NbRhP2 (Pnma, no. 62) by r2SCAN => interband ε2 (3 eV) 16, interband ε2 (5 eV) 14